First-principles data

Formula  Method  Remark  Vibrational thermal conductivity at 300 K [W/(m K)]
amorphous Co–Ni–B (38 at.% Co, 33 at.% Ni and 29 at.% B)  r²SCAN  a learned potential made the glass; this method failed its lab check  0.94
amorphous Co–Ta–Si (72 at.% Co, 10 at.% Ta and 18 at.% Si)  r²SCAN  a learned potential made the glass; this method failed its lab check  0.75
amorphous Co–Fe–B (49 at.% Co, 25 at.% Fe and 26 at.% B)  r²SCAN  a learned potential made the glass; this method failed its lab check  0.92
amorphous Fe–Hf–Si (67 at.% Fe, 13 at.% Hf and 20 at.% Si)  r²SCAN  a learned potential made the glass; this method failed its lab check  0.62